Computed values

hydroxylated wurtzite ZnO(0001) with a bridging OH density of 5.6 × 10¹⁴ cm⁻², surface Zn atom (bonded to 3 O; 1.5 Å below the adsorbate-free surface's top heavy atom) beside reacted AlMe3 (split into C2H6Al (on O) and CH3 (on Zn)), coverage 0.92 × 10¹⁴ cm⁻²; PBEsol ΔSCF on r²SCAN+rVV10 geometries (remark: its lab check passed, but had no case like this; the slab has an unscreened polarization field; the slab's own field lowers the top's lines by roughly 0.2 eV against the substrate's; its calibration, in a metal, may not carry over; other products may be lower); BE(Zn 2p3/2) relative to E_vac of the surface prior to adsorption (single-line experimental calibration): 1024.66 eV